In$_2$CaSiO$_6$ [Cc] | PBEsol | formation energy -2.26 eV/atom
AlGa$_3$Co$_4$ [R$\bar{3}$m] | r2SCAN | volume 11.4 Å³/atom
TlSbF$_6$ [R$\bar{3}$] | MS2 | formation energy -2.18 eV/atom
SrBa$_2$Br$_6$ [P$\bar{6}$2m] | vdW-DF3-opt2 | formation energy -2.54 eV/atom